Simulation summary

Formula; Space group; Case; Functional; Result
HfCoNiIn; F-43m; Fe at the Ni position (Fe_Ni), 1 in 8; r2SCAN; "average DOS within approximately ±0.4 eV of the Fermi level 0.347 states/eV per atom; degree of spin polarisation around EF 30.69 %; total magnetization of the cell 14.03 μB; max. atomic spin moment ms 1.576 μB"
ZrIrGa2; Cmcm; -; r2SCAN; average DOS within approximately ±0.4 eV of the Fermi level 0.436 states/eV per atom